Simulation summary

Task: estimate the vdW-DF-cx result for Te on the Bi site in Cs₂Sr₂AsBi [P4mm, tetragonal] (on 1 of 4 sublattice sites) (remark: doubtful: it includes the strain energy of another functional's geometry).
Answer: substitution energy -0.57 eV

Q: What does DFT-r2SCAN give for Ge on the Sn site in strontium stannate (SrSnO₃) [Imma, orthorhombic] (on 1 of 6 sublattice sites)?
A: The substitution energy is 0.45 eV.

Q: What does rev-vdW-DF2 give for Zn on the Mg site in Mg₂TaPt₃ [P4/mmm, tetragonal] (on 1 of 8 sublattice sites) (remark: doubtful: it includes the strain energy of another functional's geometry)?
A: The substitution energy is 0.35 eV.

Task: estimate the SOGGA result for Ca on the Ba site in Ba₂Nb₅O₉ [P4/mmm, tetragonal] (on 1 of 4 sublattice sites).
Answer: substitution energy 0.96 eV

Q: What does DFT-PBEsol give for Bi on the Pt site (site 3 of 3) in Pt₃Al [P4/mbm, tetragonal] (on 1 of 24 sublattice sites) (remark: doubtful: a label or description may not fit the structure that was computed)?
A: The substitution energy is 1.41 eV.

Q: What does DFT (LDA) give for Br substituting for I in AgHgSI [P212121] (1 in 8) (remark: doubtful: it includes the strain energy of another functional's geometry)?
A: The substitution energy is -0.15 eV.

Task: estimate the PET-OMat-S (machine-learned potential) result for Pt on the Ir site in Ti₂Ir₂Au [P4/mbm, tetragonal] (on 1 of 12 sublattice sites).
Answer: substitution energy -0.34 eV

Task: estimate the DFT (LDA) result for S on the O site (next to 1 W) in wolframite-type magnesium tungstate (on 1 of 16 sublattice sites).
Answer: substitution energy 4.71 eV

Task: estimate the DFT-PBEsol result for Al on the Pt site in Cu3Au-type TiPt₃ (on 1 of 24 sublattice sites).
Answer: substitution energy 0.30 eV

Task: estimate the rev-vdW-DF2 result for Sn on the Sb site (site 5 of 5) in Ga₅AlPSb₅ [P1, triclinic] (on 1 of 10 sublattice sites) (remark: doubtful: it includes the strain energy of another functional's geometry).
Answer: substitution energy 0.84 eV

Task: estimate the vdW-DF-cx result for Sb on the Sn site (site 1 of 2) in ordered Sn₀.₅Ge₀.₅ [P4̄m2, tetragonal] (on 1 of 16 sublattice sites) (remark: doubtful: it includes the strain energy of another functional's geometry).
Answer: substitution energy 0.26 eV

Task: estimate the vdW-DF2 result for In substituting for Zn (3-fold site) in MgZn2WO6 [R3] (1 in 8) (remark: doubtful: it includes the strain energy of another functional's geometry).
Answer: substitution energy 1.26 eV

Q: What does optB88-vdW give for Bi on the Sn site (site 2 of 2) in ordered Sn₀.₃₇₅Si₀.₆₂₅ [I4̄2m, tetragonal] (on 1 of 15 sublattice sites) (remark: doubtful: it includes the strain energy of another functional's geometry)?
A: The substitution energy is 1.00 eV.

Task: estimate the DFT-PBEsol result for Sn on the As site (next to 1 As and 5 In) in ordered In₀.₅Ga₀.₅As [Amm2, orthorhombic] (on 1 of 24 sublattice sites).
Answer: substitution energy 0.35 eV

Task: estimate the WC result for C substituting for N in Al2NP [P-4m2] (1 in 8) (remark: doubtful: it includes the strain energy of another functional's geometry).
Answer: substitution energy 3.12 eV

Task: estimate the DFT-r2SCAN result for Co substituting for Al in AlB2 [P6/mmm] (1 in 18) (remark: doubtful).
Answer: substitution energy 0.00 eV